First-principles data

AgSrLaTeO6 (space group F-43m, No. 216) by DFT (r2SCAN) => density 6.512 g/cm³, mean distance to the nearest neighbour 2.147 Å, lattice constant a 8.287 Å, mean distance from the Sr site to its 12 nearest neighbours 2.934 Å
CoPt3Ge2Si2 (space group P4mm, No. 99) by DFT (PBEsol) => density 12.32 g/cm³, mean distance to the nearest neighbour 2.457 Å, lattice constant a 4.764 Å, lattice constant c 5.020 Å, mean distance from the Pt site to its 10 nearest neighbours 2.691 Å
LaGa2 (space group P6/mmm, No. 191) by DFT (PBEsol) => density 6.684 g/cm³, mean distance to the nearest neighbour 2.743 Å, lattice constant a 4.272 Å, lattice constant c 4.376 Å, mean distance from the La site to its 12 nearest neighbours 3.297 Å; vs measured: a = 4.329 Å (hexagonal)
rock-salt NaCl (space group Fm-3m) by DFT (PBEsol) => density 2.200 g/cm³, mean distance to the nearest neighbour 2.804 Å, lattice constant a 5.608 Å, mean distance from the Cl site to its 6 nearest neighbours 2.804 Å; vs measured: density = 2.163 g/cm³ (rocksalt, single crystal), a = 5.64 Å (cubic)